HSE gives MgZn3TeS3 (space group P3m1) a calculated E_g of 1.50 eV.